Simulation summary

* electron-impact fragmentation of SbHF₂ gas into the cation SbHF⁺ and the atomic anion F⁻: B2GP-PLYP-D3(BJ)//ωB97X-D3(BJ) (remark: not checked against measurements) thermochemical threshold energy at 0 K 9.90 eV
* gas-phase dissociative electron attachment e⁻ + TiMeF → TiMe⁻ + F: PBE0-D3(BJ)//ωB97X-D3(BJ) (remark: not checked against measurements) thermochemical threshold energy at 0 K 5.64 eV
* the gas-phase dissociative ionization e⁻ + FeF2 → FeF + F⁺ + 2 e⁻: B2GP-PLYP-D3(BJ)//ωB97X-D3(BJ) (remark: not checked against measurements; a ground state's spin is unsure) thermochemical threshold energy at 0 K 23.06 eV
* the gas-phase dissociative ionization e⁻ + ScCl2(OiPr) → ScCl2 + OiPr⁺ (rearranged) + 2 e⁻: B2GP-PLYP-D3(BJ)//ωB97X-D3(BJ) (remark: not checked against measurements) thermochemical threshold energy at 0 K 11.00 eV
* the gas-phase dissociative electron attachment e⁻ + Sn(OtBu)3 → Sn(OtBu)2⁻ + OtBu: r²SCAN-D4//ωB97X-D3(BJ) (remark: not checked against measurements) thermochemical threshold energy at 0 K 0.73 eV
* dissociative attachment of an electron to an isolated GaCl₃(thf) molecule to give atomic chlorine and a GaCl₂(thf)⁻ anion made up of loosely bound fragments, thf: tetrahydrofuran: B2GP-PLYP-D3(BJ)//ωB97X-D3(BJ) (remark: not checked against measurements) thermochemical threshold energy at 0 K 2.02 eV
* gas-phase dissociative electron attachment e⁻ + SeMe → Se⁻ + CH3: B2GP-PLYP-D3(BJ)//ωB97X-D3(BJ) (remark: not checked against measurements) thermochemical threshold energy at 0 K 0.67 eV
* gas-phase dissociative ionization e⁻ + Hf(MeCp)Me(OMe) → Hf(MeCp)(OMe) + CH3⁺ + 2 e⁻: r²SCAN-D4//ωB97X-D3(BJ) (remark: not checked against measurements) thermochemical threshold energy at 0 K 13.23 eV
* electron-attachment-induced fragmentation of vapor-phase AlHF₂ into AlHF⁻ and neutral F: CCSD(T)//ωB97X-D3(BJ) (remark: not checked against measurements) thermochemical threshold energy at 0 K 5.48 eV
* the gas-phase dissociative electron attachment e⁻ + InCl3(OMe2) → InCl2(OMe2) + Cl⁻: PBE0-D3(BJ)//ωB97X-D3(BJ) (remark: not checked against measurements) thermochemical threshold energy at 0 K 0.37 eV
* H-atom loss on electron ionization of gaseous TiHCl (products: TiCl⁺ + H + 2 e⁻): ωB97M-V//ωB97X-D3(BJ) (remark: not checked against measurements) thermochemical threshold energy at 0 K 9.76 eV
* gas-phase dissociative ionization e⁻ + GeCl3(NHMe) → GeCl3 + NHMe⁺ (rearranged) + 2 e⁻: r²SCAN-D4//ωB97X-D3(BJ) (remark: not checked against measurements) thermochemical threshold energy at 0 K 9.20 eV
* gas-phase dissociative ionization e⁻ + AlH2(hmds) → AlH2 + hmds⁺ (rearranged) + 2 e⁻, hmds: bis(trimethylsilyl)amido: r²SCAN-D4//ωB97X-D3(BJ) (remark: not checked against measurements) thermochemical threshold energy at 0 K 10.26 eV
* the gas-phase ion-pair formation e⁻ + CH2(SiH3)2 → SiH3CH2SiH2⁺ (rearranged) + H⁻ + e⁻, parent molecule: 1,3-disilapropane: r²SCAN-D4//ωB97X-D3(BJ) (remark: not checked against measurements) thermochemical threshold energy at 0 K 9.73 eV
* the gas-phase dissociative ionization e⁻ + Co(CO)(NO)(SMe2) → Co(NO)(SMe2)⁺ + CO + 2 e⁻: ωB97M-V//ωB97X-D3(BJ) (remark: not checked against measurements; far from the other functionals; spin-contaminated; a ground state's spin is unsure) thermochemical threshold energy at 0 K 7.35 eV
* gas-phase dissociative ionization e⁻ + Nb(NtBu)Cl → Nb(NtBu) + Cl⁺ + 2 e⁻: ωB97M-V//ωB97X-D3(BJ) (remark: not checked against measurements) thermochemical threshold energy at 0 K 17.78 eV